Calculated properties

TiAsTe (Immm) | r2SCAN + spin-orbit coupling (remark: The undoped crystal's own electrons and holes change the coefficient by 10 μV/K or more up to 10²¹ per cm³ at 300 K, up to 10²¹ at 600 K and up to 10²¹ at 900 K, and the second set's often at heavier doping and lower temperature too. Those values, of which some even have their sign reversed, hang on the overlap, and on giving electrons and holes the same relaxation time. r2SCAN can close a real gap. HSE06 gives these bands no gap) | undoped Seebeck coefficient (c, 300 K) 22 μV/K | undoped Seebeck coefficient (c, 600 K) 28 μV/K | undoped Seebeck coefficient (c, 900 K) 28 μV/K
calcium silver telluride (CaAg$_2$Te$_2$) (P-3m1, #164) | r2SCAN + spin-orbit coupling | undoped Seebeck coefficient (a, 900 K) -328 μV/K | undoped Seebeck coefficient (c, 900 K) -465 μV/K
Cd$_2$As$_3$I (C2/c, #15) | r2SCAN + spin-orbit coupling (remark: The undoped crystal's own electrons and holes change the coefficient by 10 μV/K or more up to 10¹⁸ per cm³ at 900 K, and the second set's often at heavier doping and lower temperature too. Those values hang on the gap, and on giving electrons and holes the same relaxation time. r2SCAN usually makes a gap too narrow. HSE06 gives these bands a gap of 1.44 eV) | undoped Seebeck coefficient (best conducting, 600 K) -497 μV/K | undoped Seebeck coefficient (best conducting, 900 K) -360 μV/K | undoped Seebeck coefficient (second, 600 K) -756 μV/K | undoped Seebeck coefficient (second, 900 K) -558 μV/K | undoped Seebeck coefficient (third, 600 K) -178 μV/K | undoped Seebeck coefficient (third, 900 K) -226 μV/K
NbCoSn (F-43m) | HSE06 + spin-orbit coupling | undoped Seebeck coefficient (900 K) -12 μV/K